Simulation summary

Calculations on a sheet of As4S3Te3 (+3% biaxial strain in its plane) with DFT (PBEsol) (remark: doubtful) yield a conduction band minimum below the vacuum level of 5.4 eV.

With DFT (LDA), we obtain for a two-dimensional (2D) nanosheet of SbTeCl (remark: doubtful) a conduction band minimum below the vacuum level of 4.1 eV.

With HSE06@PBE, we obtain for a sheet of As2Se3 a conduction band minimum below the vacuum level of 4.2 eV.

Calculations on a two-dimensional (2D) nanosheet of ordered W0.5Mo0.5S1.5Se0.5 (ΔL/L0 = +2% along the in-plane direction orthogonal to a shortest lattice vector, other dimensions clamped) with HISS (remark: doubtful) yield a conduction band minimum below the vacuum level of 4.4 eV.

With HSE06@PBE, we obtain for a two-dimensional (2D) nanosheet of ordered Sb2S0.5Se0.5Te2 (-2% uniaxial strain along the shortest lattice vector) (remark: doubtful) a conduction band minimum below the vacuum level of 3.9 eV.

Calculations on a two-dimensional (2D) nanosheet of MgCl2 (under an in-plane biaxial strain of +0.5%) with HSE12s yield a conduction band minimum below the vacuum level of 1.8 eV.

Calculations on a two-dimensional (2D) nanosheet of SnS2 (under an in-plane biaxial strain of +3%) with HSE06@PBE yield a conduction band minimum below the vacuum level of 5.1 eV.

Calculations on a two-dimensional (2D) nanosheet of ZrSe2 with DFT (LDA) yield a conduction band minimum below the vacuum level of 5.4 eV.

With DFT (PBEsol), we obtain for a two-dimensional (2D) nanosheet of Sb2S3 (remark: doubtful: the cells may differ in a second way, such as a distortion that only some of them made, so their differences needn't come from the stated change) a conduction band minimum below the vacuum level of 4.4 eV.

Calculations on a sheet of GeSb2Se4 with HSE12s (remark: doubtful) yield a conduction band minimum below the vacuum level of 4.7 eV.

Calculations on a two-dimensional (2D) nanosheet of SnGeS3 (under an in-plane biaxial strain of +3%) with SCAN yield a conduction band minimum below the vacuum level of 3.9 eV.

With HLE17, we obtain for a two-dimensional (2D) nanosheet of NbSe2Cl2 (uniaxial ΔL/L0 = -2% along the in-plane direction orthogonal to a shortest lattice vector) a conduction band minimum below the vacuum level of 5.4 eV.

With DFT (PBEsol), we obtain for a two-dimensional (2D) nanosheet of GeBiSbS4 (remark: doubtful) a conduction band minimum below the vacuum level of 5.9 eV.

With DFT (LDA), we obtain for a sheet of Bi2O2ClBr (-2% biaxial strain in its plane) a conduction band minimum below the vacuum level of 5.0 eV.

With DFT (LDA), we obtain for a two-dimensional (2D) nanosheet of ordered MoSSe0.5Te0.5 (under an in-plane biaxial strain of +2.4%) (remark: doubtful) a conduction band minimum below the vacuum level of 4.7 eV.

Calculations on a sheet of Sn2SeTe (+2.4% biaxial strain in its plane) with r2SCAN-L yield a conduction band minimum below the vacuum level of 3.5 eV.

Calculations on a two-dimensional (2D) nanosheet of BiSb3SeTe5 (uniaxial ΔL/L0 = +1% along the in-plane direction orthogonal to a shortest lattice vector) with DFT (PBEsol) (remark: doubtful) yield a conduction band minimum below the vacuum level of 4.4 eV.

Calculations on a two-dimensional (2D) nanosheet of ordered Sb2S1.5Se1.5 with DFT (PBEsol) (remark: doubtful) yield a conduction band minimum below the vacuum level of 4.5 eV.

Calculations on a two-dimensional (2D) nanosheet of TiSn2Se6 (under an in-plane biaxial strain of +1%) with DFT (r2SCAN) yield a conduction band minimum below the vacuum level of 5.8 eV.

Calculations on a two-dimensional (2D) nanosheet of ScGeBiTe4 (under an in-plane biaxial strain of +1.5%) with HSEsol (remark: doubtful) yield a conduction band minimum below the vacuum level of 5.1 eV.

Calculations on a two-dimensional (2D) nanosheet of CdGe5O6 with DFT (PBEsol) (remark: doubtful) yield a conduction band minimum below the vacuum level of 3.6 eV.

Calculations on a two-dimensional (2D) nanosheet of CdBr2 (ΔL/L0 = +2% along the in-plane direction orthogonal to a shortest lattice vector, other dimensions clamped) with BLYP yield a conduction band minimum below the vacuum level of 4.3 eV.

Calculations on a two-dimensional (2D) nanosheet of LaI3 with DFT (r2SCAN) yield a conduction band minimum below the vacuum level of 3.7 eV.

With optB86b-vdW, we obtain for a sheet of Pt3S2Te2Se2 (+2% biaxial strain in its plane) a conduction band minimum below the vacuum level of 4.5 eV.

With PBEsol+D3(BJ)+U, we obtain for a two-dimensional (2D) nanosheet of ordered AgBr0.5I0.5 (remark: doubtful) a conduction band minimum below the vacuum level of 4.3 eV.

Calculations on a two-dimensional (2D) nanosheet of Tl3Ga3Se4Te2 with DFT (r2SCAN) (remark: doubtful) yield a conduction band minimum below the vacuum level of 4.5 eV.

Calculations on a sheet of Ge2SSe with WC yield a conduction band minimum below the vacuum level of 3.4 eV.

With BLYP+U, we obtain for a sheet of PuI3 a conduction band minimum below the vacuum level of 3.8 eV.

With DFT (PBEsol), we obtain for a two-dimensional (2D) nanosheet of CuCl2 (uniaxial ΔL/L0 = +2.4% along the in-plane direction orthogonal to a shortest lattice vector) a conduction band minimum below the vacuum level of 6.3 eV.

Calculations on a sheet of Ga2TeSe with rSCAN (remark: doubtful) yield a conduction band minimum below the vacuum level of 4.1 eV.

With HSE06+D3(BJ), we obtain for a two-dimensional (2D) nanosheet of ordered GaTe0.25Se0.25S0.5 (-1.5% uniaxial strain along the shortest lattice vector) (remark: doubtful) a conduction band minimum below the vacuum level of 3.5 eV.

Calculations on a two-dimensional (2D) nanosheet of ordered AuBr0.5I0.5 with DFT (r2SCAN) (remark: doubtful) yield a conduction band minimum below the vacuum level of 5.2 eV.